Boltzmann equation in r²SCAN, with Sr's mass set to 40.1 gives Sr3GeN3 in R-3, No. 148 (temperature: 300, mass of: Sr, mass: 40.1) a share of the lattice thermal conductivity that is tunnelling between modes at 300 K by the Boltzmann equation in r2SCAN, with one element's mass changed of 5.88 %, a share of the heat-carrying phonons' scattering that is by four-phonon collisions at 300 K by the Boltzmann equation in r2SCAN, with one element's mass changed of 3.7 %, a free path beyond which half of the heat is carried at 300 K by the Boltzmann equation in r2SCAN, with one element's mass changed of 46.2 nm, a lattice thermal conductivity along a at 300 K by the Boltzmann equation in r2SCAN, with one element's mass changed of 5.76 W/(m K), a lattice thermal conductivity along b at 300 K by the Boltzmann equation in r2SCAN, with one element's mass changed of 5.76 W/(m K) and a lattice thermal conductivity along c at 300 K by the Boltzmann equation in r2SCAN, with one element's mass changed of 5.26 W/(m K).
Boltzmann equation in r²SCAN, with W's mass set to 297 predicts that Sn5W8O22 in P63/m (temperature: 300, mass of: W, mass: 297.0) has a share of the lattice thermal conductivity that is tunnelling between modes at 300 K by the Boltzmann equation in r2SCAN, with one element's mass changed of 9.22 %, a share of the heat-carrying phonons' scattering that is by four-phonon collisions at 300 K by the Boltzmann equation in r2SCAN, with one element's mass changed of 10.7 %, a free path beyond which half of the heat is carried at 300 K by the Boltzmann equation in r2SCAN, with one element's mass changed of 85.3 nm, a lattice thermal conductivity along a at 300 K by the Boltzmann equation in r2SCAN, with one element's mass changed of 3.66 W/(m K), a lattice thermal conductivity along b at 300 K by the Boltzmann equation in r2SCAN, with one element's mass changed of 3.66 W/(m K) and a lattice thermal conductivity along c at 300 K by the Boltzmann equation in r2SCAN, with one element's mass changed of 2.14 W/(m K).